Computed values

## hexagonal TiCuAl intermetallic (P-6m2), (11-20) face, film thickness 6.3 Å
r2SCAN results
calculated bandgap energy: 0.00 eV

## tetragonal Cu6NbWTe8 (copper niobium tungsten telluride) (P-4m2)
HSE12s results
average DOS within approximately ±0.4 eV of the Fermi level: 0.420 states/eV per atom